DFT results

## YCoGe2 in Cmcm
RPBE results
remark: not checked against measurements
square of the intraband plasma energy along the a axis: 22.0 eV²
squared Drude plasma frequency (ħω_p)² along b: 7.23 eV²
squared Drude plasma frequency (ħω_p)² along c: 29.1 eV²

## MoPt2-type WPt2
DFT-PBEsol results
remark: not checked against measurements
square of the intraband plasma energy along the a axis: 68.2 eV²
squared Drude plasma frequency (ħω_p)² along b: 25.8 eV²
squared Drude plasma frequency (ħω_p)² along c: 16.1 eV²

## Ca2Pt2Cd in Immm
RPBE results
remark: not checked against measurements
square of the intraband plasma energy along the a axis: 29.2 eV²
squared Drude plasma frequency (ħω_p)² along b: 26.0 eV²
squared Drude plasma frequency (ħω_p)² along c: 16.9 eV²

## MoCo2B4 in Immm
r2SCAN+SOC results
remark: not checked against measurements
square of the intraband plasma energy along the a axis: 14.7 eV²
squared Drude plasma frequency (ħω_p)² along b: 20.9 eV²
squared Drude plasma frequency (ħω_p)² along c: 10.9 eV²